DFT results

Zr2GeC MAX phase (space group P63/mmc), +2.25% biaxial strain in the (0001) plane by r2SCAN -> mean density of states in a window of roughly ±0.2 eV centred on E_F 0.398 states/eV per atom, strain energy per atom 13.86 meV per atom, mean in-plane stress (negative in compression) 5.785 GPa
orthorhombic PbHg2SSe2 (space group Cmc21) by r2SCAN -> calculated VBM–CBM gap 1.57 eV
chalcopyrite magnesium silicon arsenide, (100) biaxial strain, ε = -3% by HLE17 -> 50th-percentile optical transition energy 4.774 eV
Y2ScInN4 (space group Pmmm) by r2SCAN+rVV10 -> calculated VBM–CBM gap 1.11 eV
trigonal FeGe2C6P6 (space group P-3), cell parameters taken from FePb2C6P6 by HSE06 -> calculated VBM–CBM gap 1.47 eV
ScTaO4 (space group P1) by r2SCAN -> hole conductivity effective mass (directional harmonic mean) 2.545 m₀, configurational energy (P2/c ordering taken as zero) 42.72 meV per atom
tetragonal CrAu4 intermetallic (space group I4/m) by rMS-RPBEl -> net magnetic moment μ 0.77 μB/atom
C14H12N2O4 (space group P-1) by BEEF-vdW (remark: doubtful: it includes the strain energy of another functional's geometry) -> enthalpy of formation -0.28 eV per atom
tetragonal Pb2TeSe (space group P4/mmm) by AM05 (remark: doubtful) -> avg. Fermi velocity v_F 4.073 10⁵ m/s
rhombohedral BaSrSbCl (space group R3m) by rev-vdW-DF2 -> VRH shear modulus G 12.74 GPa, Young's modulus (Voigt–Reuss–Hill average) 32.40 GPa, elastic constant C11 45.90 GPa, elastic constant C12 18.90 GPa, elastic constant C13 16.89 GPa
tetragonal gold silver indium antimonide (Au3AgIn3Sb2) (space group I-4m2), (110) biaxial strain, ε = -2% by r2SCAN -> lattice strain perpendicular to the (110) planes 2.962 %
anatase titania, +3.38% shear deformation between [001] and [100] by Buckingham (force field) -> strain energy per atom 1.036 meV per atom, stress in shear 0.881 GPa
tetragonal LuScCu2O2Se2 (space group P4mm), at p = 20 GPa by r2SCAN -> volume 13.2 Å3/atom
TaCo8 (space group I4/mmm) by r2SCAN -> calculated VBM–CBM gap 0.00 eV
3C-silicon carbide by AM05 -> m_e* 0.29 m₀ [experiment: electron mass = 0.32 m_e (3C, conductivity)]
rhombohedral scandium yttrium gallium nitride (Sc2Y2GaN5) (space group R-3m) by HSE06 (remark: doubtful: it includes the strain energy of another functional's geometry) -> enthalpy of formation -1.49 eV per atom